Calculated properties

| compound | system | method | remark | thermodynamic threshold energy at 0 K [eV] |
|---|---|---|---|---|
| ionizing collision of an electron with a free TiCl4(PH3) molecule producing TiCl3(PH3) + Cl⁺ + 2e | - | CCSD(T)//ωB97X-D3(BJ) | not checked against measurements; some of this molecule's thresholds have a large triples correction | 16.31 |
| gas-phase dissociative ionization e⁻ + Ti(SiMe3)(OMe)3 → Ti(OMe)3⁺ + SiMe3 + 2 e⁻ | - | PBE0-D3(BJ)//ωB97X-D3(BJ) | not checked against measurements | 8.58 |
| dissociative electron attachment to ZrCl3N(SiMe3)2 in the gas phase yielding neutral ZrCl3 and the N(SiMe3)2⁻ anion | hmds: bis(trimethylsilyl)amido | ωB97M-V//ωB97X-D3(BJ) | not checked against measurements | 2.03 |
| gas-phase dissociative electron attachment e⁻ + LaCp2(SH) → LaCp(SH) + Cp⁻ | - | B2GP-PLYP-D3(BJ)//ωB97X-D3(BJ) | not checked against measurements | 2.81 |
| gas-phase dissociative ionization e⁻ + AlMe(NMe2)2 → AlMe(NMe2) + NMe2⁺ (rearranged) + 2 e⁻ | - | ωB97M-V//ωB97X-D3(BJ) | not checked against measurements | 9.77 |
| gas-phase ion-pair formation e⁻ + LaEt2(OH) → LaEt(OH)⁺ (rearranged) + C2H5⁻ + e⁻ | - | B2GP-PLYP-D3(BJ)//ωB97X-D3(BJ) | not checked against measurements | 7.67 |
| gas-phase dissociative electron attachment e⁻ + MnCp(CO)(PF3) → Mn(CO)(PF3) + Cp⁻ | - | r²SCAN-D4//ωB97X-D3(BJ) | not checked against measurements; a ground state's spin is unsure | 2.08 |
| gas-phase ion-pair formation e⁻ + Hf(NHMe)(NMe2)3 → Hf(NHMe)(NMe2)2⁺ + NMe2⁻ + e⁻ | - | r²SCAN-D4//ωB97X-D3(BJ) | not checked against measurements | 8.74 |